Simulation summary

Calculations on a helium interstitial defect (He_i) in Ta4N5 [No. 87] with r2SCAN meta-GGA yield a binding energy of one added He atom of -1.10 eV, a volume that one added He atom takes up of 1.7 Å³ and a change of the cell's net moment with one He atom added of 0.00 μB.

Calculations on a helium interstitial defect (He_i) in alpha-diniobium carbide [No. 62] with r2SCAN meta-GGA yield a binding energy of one added He atom of -3.19 eV, a volume that one added He atom takes up of 4.3 Å³ and a change of the cell's net moment with one He atom added of 0.00 μB.

With r2SCAN meta-GGA, we obtain for a helium interstitial defect (He_i) in CaGd4O7 [No. 2] a binding energy of one added He atom of -0.60 eV, a volume that one added He atom takes up of 2.1 Å³ and a change of the cell's net moment with one He atom added of 0.00 μB.

With r2SCAN meta-GGA, we obtain for interstitial He in SrAl2O4 [P21] a binding energy of one added He atom of -0.32 eV, a volume that one added He atom takes up of 2.6 Å³ and a change of the cell's net moment with one He atom added of 0.00 μB.

With r2SCAN meta-GGA, we obtain for a helium interstitial defect (He_i) in B33 ZrNi [No. 63] a binding energy of one added He atom of -2.43 eV, a volume that one added He atom takes up of 5.1 Å³ and a change of the cell's net moment with one He atom added of 0.00 μB.

With r2SCAN meta-GGA, we obtain for a helium interstitial defect (He_i) in NiCu3 [No. 221] a binding energy of one added He atom of -4.08 eV, a volume that one added He atom takes up of 8.7 Å³ and a change of the cell's net moment with one He atom added of 0.00 μB.

With r2SCAN meta-GGA, we obtain for a helium interstitial defect (He_i) in Y4Rh7As6 [No. 229] a binding energy of one added He atom of -2.29 eV, a volume that one added He atom takes up of 11.0 Å³ and a change of the cell's net moment with one He atom added of 0.00 μB.

With r2SCAN meta-GGA, we obtain for a helium interstitial defect (He_i) in SrLaNiRuO6 [No. 8] a binding energy of one added He atom of -1.81 eV, a volume that one added He atom takes up of 5.3 Å³ and a change of the cell's net moment with one He atom added of 0.00 μB.